Computed values

Task: estimate the r2SCAN result for an O atom (bonded to 2 In, 1 Ga and 1 Zn; 3.26 Å from the defect) at an O vacancy (charge +2; the missing O was bonded to 1 In, 1 Ga and 1 Zn; nearest metals Zn at 2.3 Å, In at 2.6 Å, Ga at 2.7 Å, Zn at 3.2 Å and In at 3.4 Å) in amorphous InGaZnO4 (a-InGaZnO4) (remark: such values missed their lab check; a learned potential made the glass).
Answer: NQCC C_Q for ¹⁷O -1.38 MHz and quadrupolar asymmetry parameter η_Q 0.10